Computed values

D019 WCo$_{3}$ (No. 194), biaxially strained by -3% in the (10$\bar{1}$0) plane | EAM (force field) (remark: without LO-TO splitting) | top zone-centre optical mode: 318 1/cm
tetragonal intermetallic NbCu$_{2}$Al (No. 99) | LDA (VWN) | average DOS within approximately ±0.2 eV of the Fermi level: 0.351 states/eV per atom | mean Fermi speed: 5.887 10⁵ m/s
orthorhombic HfSnO$_{4}$ (hafnium tin oxide) (No. 65), under biaxial strain of +1% in the (001) plane, other dimensions fixed | DFT-HSE06 | theoretical minimum direct energy gap: 3.963 eV
orthorhombic AlBNAs (No. 38) | r2SCAN+D3(BJ) | cell length a: 3.286 Å | unit cell dimension b: 3.967 Å | c-axis lattice parameter: 9.860 Å | volumetric mass density: 3.275 g/cm3 | average distance from each atom to its closest neighbor: 1.664 Å